Simulation summary

According to r²SCAN shifted to the HSE06 gap, the lanthanum mercury oxide La$_{2}$HgO$_{4}$ (C2/m, monoclinic) has an E$_{onset}$ (direct absorption, α = 1/μm) of 4.26 eV, a calculated blueshift of the absorption onset from the bandgap of 0.46 eV, an E$_{onset}$ (direct absorption, α = 10/μm) of 4.67 eV, a 589 nm absorption coefficient due to k-conserving transitions of 0.00 per μm and an ideal PCE at 0.5 μm absorber thickness (direct transitions only) of 0.0 %.
According to r²SCAN shifted to the HSE06 gap, CaCO3 (Pnma) has an E$_{onset}$ (direct absorption, α = 1/μm) of 7.38 eV, a calculated blueshift of the absorption onset from the bandgap of 0.48 eV, an E$_{onset}$ (direct absorption, α = 10/μm) of 8.44 eV, a 589 nm absorption coefficient due to k-conserving transitions of 0.00 per μm and an ideal PCE at 0.5 μm absorber thickness (direct transitions only) of 0.0 %.
At the r²SCAN shifted to the HSE06 gap level, the strontium magnesium fluoride SrMgF$_{4}$ (P2$_{1}$, monoclinic) shows an E$_{onset}$ (direct absorption, α = 1/μm) of 9.32 eV, a calculated blueshift of the absorption onset from the bandgap of 0.23 eV, an E$_{onset}$ (direct absorption, α = 10/μm) of 9.99 eV, a 589 nm absorption coefficient due to k-conserving transitions of 0.00 per μm and an ideal PCE at 0.5 μm absorber thickness (direct transitions only) of 0.0 %.
At the r²SCAN+rVV10 shifted to the HSE06 gap level, C$_{20}$H$_{40}$CuN$_{6}$O$_{8}$ (P$\bar{1}$, triclinic) shows an E$_{onset}$ (direct absorption, α = 1/μm) of 6.19 eV, a calculated blueshift of the absorption onset from the bandgap of 2.15 eV, an E$_{onset}$ (direct absorption, α = 10/μm) of 6.53 eV, a 589 nm absorption coefficient due to k-conserving transitions of 0.00 per μm and an ideal PCE at 0.5 μm absorber thickness (direct transitions only) of 0.0 %.
At the r²SCAN shifted to the HSE06 gap level, Ca2Ti6O11N2 (Cm) shows an E$_{onset}$ (direct absorption, α = 1/μm) of 3.26 eV, a calculated blueshift of the absorption onset from the bandgap of 0.31 eV, an E$_{onset}$ (direct absorption, α = 10/μm) of 3.37 eV, a 589 nm absorption coefficient due to k-conserving transitions of 0.00 per μm and an ideal PCE at 0.5 μm absorber thickness (direct transitions only) of 2.3 %.
At the r²SCAN shifted to the HSE06 gap level, Ba3GeO5 (I4/mcm) shows an E$_{onset}$ (direct absorption, α = 1/μm) of 5.26 eV, a calculated blueshift of the absorption onset from the bandgap of 0.70 eV, an E$_{onset}$ (direct absorption, α = 10/μm) of 6.27 eV, a 589 nm absorption coefficient due to k-conserving transitions of 0.00 per μm and an ideal PCE at 0.5 μm absorber thickness (direct transitions only) of 0.0 %.
According to r²SCAN shifted to the HSE06 gap, CsPrC$_{2}$O$_{6}$ (P$\bar{1}$, triclinic) (remark: 4f levels left out) has an E$_{onset}$ (direct absorption, α = 1/μm) of 6.69 eV, a calculated blueshift of the absorption onset from the bandgap of 0.22 eV, an E$_{onset}$ (direct absorption, α = 10/μm) of 7.57 eV, a 589 nm absorption coefficient due to k-conserving transitions of 0.00 per μm and an ideal PCE at 0.5 μm absorber thickness (direct transitions only) of 0.0 %.
According to r²SCAN+rVV10 shifted to the HSE06 gap, CuNiC$_{4}$N$_{4}$ (Cmcm, orthorhombic) has an E$_{onset}$ (direct absorption, α = 1/μm) of 3.86 eV, a calculated blueshift of the absorption onset from the bandgap of 0.03 eV, an E$_{onset}$ (direct absorption, α = 10/μm) of 4.90 eV, a 589 nm absorption coefficient due to k-conserving transitions of 0.00 per μm and an ideal PCE at 0.5 μm absorber thickness (direct transitions only) of 0.1 %.
At the r²SCAN+U+rVV10 shifted to the HSE06 gap level, the potassium bismuth manganese bromide KBiMnBr$_{6}$ (P$\bar{3}$1c, trigonal) shows an E$_{onset}$ (direct absorption, α = 1/μm) of 4.33 eV, a calculated blueshift of the absorption onset from the bandgap of 0.02 eV, an E$_{onset}$ (direct absorption, α = 10/μm) of 4.44 eV, a 589 nm absorption coefficient due to k-conserving transitions of 0.00 per μm and an ideal PCE at 0.5 μm absorber thickness (direct transitions only) of 0.0 %.
At the r²SCAN+rVV10 shifted to the HSE06 gap level, AcBiK2S4 (P2/m) shows an E$_{onset}$ (direct absorption, α = 1/μm) of 2.99 eV, a calculated blueshift of the absorption onset from the bandgap of 0.30 eV, an E$_{onset}$ (direct absorption, α = 10/μm) of 3.50 eV, a 589 nm absorption coefficient due to k-conserving transitions of 0.00 per μm and an ideal PCE at 0.5 μm absorber thickness (direct transitions only) of 4.4 %.
At the r²SCAN shifted to the HSE06 gap level, the francium thallium fluoride Fr$_{2}$TlF$_{3}$ (Cmcm, orthorhombic) shows an E$_{onset}$ (direct absorption, α = 1/μm) of 3.65 eV, a calculated blueshift of the absorption onset from the bandgap of 0.08 eV, an E$_{onset}$ (direct absorption, α = 10/μm) of 4.52 eV, a 589 nm absorption coefficient due to k-conserving transitions of 0.00 per μm and an ideal PCE at 0.5 μm absorber thickness (direct transitions only) of 0.7 %.
According to r²SCAN shifted to the HSE06 gap, WNbTiBi$_{5}$O$_{15}$ (C2, monoclinic) has an E$_{onset}$ (direct absorption, α = 1/μm) of 3.97 eV, a calculated blueshift of the absorption onset from the bandgap of 0.86 eV, an E$_{onset}$ (direct absorption, α = 10/μm) of 4.58 eV, a 589 nm absorption coefficient due to k-conserving transitions of 0.00 per μm and an ideal PCE at 0.5 μm absorber thickness (direct transitions only) of 0.3 %.